Simulation summary

At the HSE06 hybrid DFT level, Yb2Hf3O8 (P-1) shows a formation energy per atom of -3.4 eV per atom.
At the r2SCAN+rVV10 level, SiAsSe (C2) shows a formation energy per atom of -0.3 eV per atom.
According to r2SCAN+rVV10, MgIn2Se2S2 (Imma) has a formation energy per atom of -1.0 eV per atom.
At the GGA-PBEsol level, Cu4S3 (P6_3/m) shows a formation energy per atom of -0.2 eV per atom.
According to r2SCAN meta-GGA, Ni2Te (C2/m) has a formation energy per atom of -0.1 eV per atom.
At the r2SCAN+rVV10 level, MnTa3S6 (P6_3/mcm) shows a formation energy per atom of -1.3 eV per atom.
According to r2SCAN meta-GGA, cubic NaWO3 has a formation energy per atom of -2.3 eV per atom.
According to r2SCAN meta-GGA, CaTb2S4 (I-42d) has a formation energy per atom of -2.4 eV per atom.
At the r2SCAN meta-GGA level, SrAu4Zn2 (I4/mmm) shows a formation energy per atom of -0.5 eV per atom.
At the r2SCAN meta-GGA level, Ta3SiC (Cmcm) shows a formation energy per atom of -0.7 eV per atom.
At the r2SCAN meta-GGA level, Ta2SiC3 (P-3m1) shows a formation energy per atom of -0.3 eV per atom.
According to r2SCAN meta-GGA, CsAlW2O8 (R-3m) has a formation energy per atom of -2.5 eV per atom.
At the r2SCAN+U level, CaV4O8 (Cm) shows a formation energy per atom of -2.6 eV per atom.
At the HSE06 hybrid DFT level, SmZnAsO (R-3m) shows a formation energy per atom of -1.9 eV per atom.
At the r2SCAN meta-GGA level, CsLuF4 (Pmma) shows a formation energy per atom of -3.9 eV per atom.
According to r2SCAN meta-GGA, V5As2Se2 (C2/m) has a formation energy per atom of -0.7 eV per atom.
According to HSE06 hybrid DFT, Mg4InSbTe4 (Cm) has a formation energy per atom of -0.8 eV per atom.
According to r2SCAN+rVV10, CaBiO2Cl (P2_1/m) has a formation energy per atom of -2.3 eV per atom.
At the r2SCAN meta-GGA level, Ba2PtAuC8 (P-6m2) shows a formation energy per atom of -0.3 eV per atom.
According to HSE06 hybrid DFT, BeAl2SiN4 (Pc) has a formation energy per atom of -1.4 eV per atom.
According to r2SCAN meta-GGA, KNaLa2TiVO8 (P4mm) has a formation energy per atom of -3.1 eV per atom.
At the r2SCAN meta-GGA level, Ir2Ga3 (Immm) (no spin) shows a formation energy per atom of -0.4 eV per atom.
At the r2SCAN+D4 level, YCuI4 (P4/nbm) shows a formation energy per atom of -1.0 eV per atom.
At the BEEF-vdW level, ScMg3 (I-43m) shows a formation energy per atom of 0.0 eV per atom.